Simulation summary

SrPbTi2O6 (Pmm2, No. 25), ε_biax = +2.4% in the (100) plane, all other strains zero; GGA-PBEsol; average nearest-neighbour interatomic distance 2.024 Å; shortest Pb–neighbor distance in the first coordination shell 2.473 Å; longest Pb–X distance (X = first-shell neighbor) 2.535 Å